Calculated properties

compound & system & functional & remark & result \\
\hline
amorphous HfO2 with 6.7 OH per nm² & reaction O-H* + ZrCp(NMe2)3 → O-Zr(C5H5)(NMe2)2* + HNMe2 (ZrCp(NMe2)3 = (cyclopentadienyl)tris(dimethylamido)zirconium) at a full inhibitor layer of (dimethylamino)trimethylsilane (bound by SiMe3(NMe2) + H* → SiC3H9* + C2H7N; 2.5 per nm²), less one molecule per cell,, 1.19 nm² cell, gas at 10 Pa & transition-state theory on r2SCAN+rVV10 & not checked against measurements; a higher saddle may lie on the way; an unconfirmed saddle; one patch of a glass that a learned potential made; with estimated vibrations & Arrhenius activation energy at 250 °C, relative to the adsorbed state 0.59 eV; log10 A (s⁻¹), reaction from the adsorbed state, 250 °C 9.1; log10 of the rate constant from the adsorbed state in s⁻¹ at 250 °C 3.4; log10(k_−1/s⁻¹) for the reverse step at 250 °C 6.9; log10 of the reaction probability at 250 °C -5.7 \\
clean TiN(100) & bis(N,N'-diisopropylacetamidinato)cobalt adsorbed, slab cell with a surface area of 1.78 nm² & r2SCAN+rVV10 & the adsorbed molecule has a nearly broken bond & minimum interatomic distance between Co of the adsorbed molecule and N of the substrate surface 1.92 angstrom; minimum interatomic distance between N of the adsorbed molecule and Ti of the substrate surface 2.19 angstrom; maximum Co-N bond elongation upon adsorption 33 %; Q_Bader(adsorbate) -0.57 e \\